r2SCAN on r2SCAN+rVV10 geometries predicts that an O atom (bonded to O, and to Ru of the surface; one of 2 alike) of intact adsorbed O3 on Ru(0001) with one fcc-bound H atom per top-layer Ru atom (surface concentration Γ = 0.99 nm⁻²) (remark: at best metastable, as a reacted form is lower; a bond of the surface opens) has a Bader atomic charge q(O) in the electronic ground state of -0.41 e, a Bader atomic charge q(O) in the core-hole final state, hole charge counted of -0.30 e and a Bader electron gain ΔN of the adsorbate in response to core ionization (overestimates the transferred charge) of 0.74.

r2SCAN+rVV10 gives the reaction O-SiH2I* + O3 → O-SiHI(OOOH)* (oxidant's insertion; following O-H* + SiH2I2 → O-SiH2I* + HI; the grafted Si is bonded to one O of the surface) on OH-terminated α-cristobalite SiO$_2$(101), 4.9 single SiOH/nm² (surface supercell of 1.63 nm²) a length of the newly formed Si-O bond in the product of 1.66 Å and a length of the newly formed H-O bond in the product of 0.99 Å.

HSE06 on r2SCAN geometries predicts that the 18 Zn atoms in amorphous In-Ga-Zn oxide (In:Ga:Zn = 2:1:1) (defect-free, quenched sample 3) (remark: such values missed their lab check; a learned potential made the glass) has a mean absolute ⁶⁷Zn NQCC (C_Q) over all Zn nuclei of 23.3 MHz and a ⁶⁷Zn QCC C_Q (mean magnitude over the 15 atoms with oxygen coordination number 4) of 21.3 MHz.

HSE06 on r2SCAN geometries predicts that an O atom (bonded to 1 In and 3 Zn at 1.97 to 2.11 Å) in amorphous In-Zn oxide (In:Zn = 1:1) (defect-free, quenched sample 2) (remark: such values missed their lab check; a learned potential made the glass) has a ¹⁷O QCC (C_Q) of -4.53 MHz.

r2SCAN+rVV10 gives PCl3 adsorbed on Si(110), with one H on each top Si atom (1.25 nm² cell) (remark: not checked against measurements) a molecular adsorption energy (negative if bound) of -0.30 eV.

transition-state theory on HSE06-D3(BJ) on r2SCAN+rVV10 geometries gives one Si atom on free-standing monolayer h-BN with a single N vacancy (the relaxed defect's two sides differ, and one is called the upper) (remark: not checked against measurements; only between two bound sites, not for getting free; leaving the opening costs more; rough, by a factor of ten or more; no tunnelling) a log10 of the rate of crossing the barrier through the sheet in s⁻¹ (from where it lands from above, 25 °C) of -32.4 and a log10 of the rate of crossing the barrier through the sheet in s⁻¹ (from where it lands from above, 400 °C) of -7.3.

RPBE//rev-vdW-DF2 gives Mo(cyclo[C(CHCH3)CHCHCHCHCH]) adsorbed on Mo(110) (remark: the same calculation in rev-vdW-DF2 missed its lab check) a formation energy w.r.t. Mo(s) + CH$_4$(g) + H$_2$(g) of 9.24 eV.

HISS predicts that a complex of an O-site vacancy and a substitutional La impurity at the Hf site (V$_{\mathrm{O}}$–La$_{\mathrm{Hf}}$) in baddeleyite-type HfO$_2$ (oxygen site having 3 hafnium neighbours, mean distance 2.08 Å, excess of spin-up over spin-down worth 0 μB at charge -1 and 1 μB at charge -2) (remark: the host also self-traps holes; such values missed their lab check) has a luminescence band width at 0 K for capture of a hole by the defect with charge -2 of 0.49 eV.